crystal; system; method; remark; +2/+1 transition level above the VBM of bixbyite In2O3 [eV]
O_i near the a-Al2O3/bixbyite In2O3(001) interface; 7.5 Å into the bixbyite In2O3 from interface 1, bonded to 1 In + 2 O at charge +2, bonded to 4 In at charge -2; HISS; "one site in one model; not converged with the cell's size; the same calculation in HSE06 missed its lab check"; 1.44